Calculated properties

Task: estimate the r2SCAN meta-GGA result for a neutral S monovacancy (V(S)) (site 4 of 5) in Pt1 S10 Sn4 in P3̄m1 (relative to the pure elements, supercell of 45 atoms) (remark: doubtful: it includes the strain energy of another functional's geometry).
Answer: formation energy E_f 1.74 eV

Task: estimate the DFT (PBEsol) result for the (101̄0) surface plane of Mg3 Pt2 Rh1 in P3̄m1 (t_film = 11.4 Å).
Answer: surface formation energy 1.91 J/m2

Q: What does rVV10 give for a sheet of MnNiS4 in C2/m (1 layer)?
A: The density of states N(E) averaged over approximately EF ± 0.2 eV is 0.287 states/eV per atom and the maximum local spin moment is 2.724 μB.

Q: What does r2SCAN meta-GGA give for In1 Mo1 O4 in P2₁/c?
A: The atomic volume is 12.1 A^3/atom.